Simulation summary

Crystal  Symmetry  Method  Result
orthorhombic Au8 Mg2 Ni1  Immm  r2SCAN  reflectance (450 nm) 61 %; reflectance (550 nm) 71 %; reflectance (633 nm) 73 %; reflectance (650 nm) 73 %
hexagonal ordered W<sub>0.75</sub>Mo<sub>0.25</sub>Te<sub>0.5</sub>Se<sub>1.5</sub>  P-6m2  r²SCAN+rVV10  mean electron mass 0.77 electron masses
tetragonal Ag1 O2 Po1 Rb5  P4/mmm  r²SCAN+rVV10  distance to the next valence band 0.00 eV
monoclinic O9 Sr3 V2 Zr1  C2  r²SCAN+U  bulk modulus 164 GPa
tetragonal CaZrO<sub>3</sub> (calcium zirconate)  I4/mcm  r2SCAN  hole mass (in the ab plane) 0.90 m_e
orthorhombic Ga3 Na2 Sb3  Pnma  r²SCAN+rVV10  gap slope with pressure 20.9 meV/GPa; computed gap slope with log volume -0.74 eV; computed least direct gap slope with log volume -0.68 eV; hydrostatic bulk modulus 35.4 GPa
tetragonal Cu1 In2 La1 Pt1  P4/nmm  r2SCAN  interband ε2 (3 eV) 9.6; interband ε2 (5 eV) 7.6
monoclinic Cu2 S1 Te2 Zr1  C2/m  r²SCAN + SOC  r2SCAN gap with the coupling 0.32 eV
monoclinic C<sub>10</sub>H<sub>18</sub>F<sub>6</sub>N<sub>4</sub>Si  P2<sub>1</sub>/c  r²SCAN+rVV10  electron density of states mass 7.3 m_e; effective density of conduction states at 300 K 5e+20 per cm³; distance to the next conduction band 0.00 eV; hole mass 4.1 m_e; hole density of states mass 4.8 m_e; effective density of valence states at 300 K 2.6e+20 per cm³
B2 PdBe  Pm-3m  r2SCAN  states at the Fermi level 0.46 per eV per atom
orthorhombic Ag1 Ce1 K1 Te4  Pmmn  r²SCAN+rVV10  volume 31 Å³ per atom
γ-selenium dioxide  -  r²SCAN + SOC  valence spin splitting 5 meV; conduction spin splitting 9 meV
rhombohedral Ba3 Cd1 Ir1 O6  R-3c  r2SCAN  other spins edge below the valence band top 0.18 eV; other spins edge above the conduction band bottom 1.82 eV
hexagonal ordered Zr<sub>2</sub>In<sub>0.5</sub>Ga<sub>0.5</sub>C  P-6m2  r2SCAN  mean interband ε2 from 800 to 2500 nm 21
monoclinic ordered NiSb<sub>1.5</sub>As<sub>0.5</sub>  Pm  r2SCAN  resistivity times mean free path along worst axis 20.3 ×10⁻¹⁶ Ω m²
Ba4NpN5  I4  r2SCAN  hole mass (in the ab plane) 0.82 m_e; hole mass (along c) 1.8 m_e